compound, space group, functional, incompressibility [GPa], measured
CdZr2Mg2, I4/mmm, DFT (r2SCAN), 68, -
γ′-Ni3Al, Pm-3m, EAM (force field), 114, bulk modulus 174 GPa
Ni5Pd4Fe4, I4/m, EAM (force field), 150, -
V2Ti5HfN4, Pm, hybrid DFT (HSE06), 235, -